Computed values

r2SCAN predicts that the (100) surface of V4N3 (space group I4/mmm) (8.1 Å film) has a work function φ of 3.4 eV.